When a Ba_{Ti} center in titanium(IV) oxide-II (1-in-16 replacement) is calculated with DFT-r2SCAN, the average nearest-neighbor distance at the 6-coordinate dopant site is 2.590 Å and the relative change in mean atomic volume is 5.222 %.